Calculated properties

Q: What does PET-MAD-S 1.6+D3(BJ) (machine-learned potential) give for tetragonal RbH₈InN₄ [P4/n] (+0.75% (001) biaxial strain)?
A: The cell volume per atom is 11.5 Å^3/atom.

Task: estimate the PBEsol result for PbCaTi2O6 [Cmcm] (remark: doubtful).
Answer: conduction-band effective mass 0.72 mₑ